First-principles data

[DFT-HSE06] Sr3WO6 (R-3), tantalum incorporated on the tungsten sublattice (site 1 of 2), substituted fraction x = 1/4: calculated widest gap near the Fermi level = 4.338 eV, calculated gap between filled and empty levels = 0.466 eV, net spin moment of the cell = 1 μB, largest spin moment on one atom = 0.148 μB
[DFT-r2SCAN] ScAu3 (Pmmn): density of states within about 0.2 eV of the Fermi level = 0.381 states/eV per atom
[r2SCAN+rVV10] (100)-oriented YCuBC surface (P4/nmm), film 7.1 angstroms in thickness: work function = 3.51 eV
[r2SCAN+SOC] (110)-oriented CaLa4Au5 surface (P4/mmm), film 10.4 angstroms in thickness (remark: doubtful: it includes the strain energy of another functional's geometry): surface energy = 0.76 J/m²
[DFT-r2SCAN] AgAl7 (P4/mmm), neutral silver on the aluminum site (site 3 of 4), 32 atoms per supercell: density of states within about 0.4 eV of the Fermi level = 0.350 states/eV per atom
[DFT-r2SCAN] Ti3Co (Cmcm), palladium incorporated on the cobalt sublattice, substituted fraction x = 1/6: density of states within about 0.4 eV of the Fermi level = 1.198 states/eV per atom
[GAM] Ti2Zn5Sn (Pbam): density of states within about 0.4 eV of the Fermi level = 0.440 states/eV per atom
[mBEEF] ordered Hf0.25Zr0.5Ti0.25S2 (P2), two-dimensional (2D) nanosheet, 1 ML: electron affinity = 5.66 eV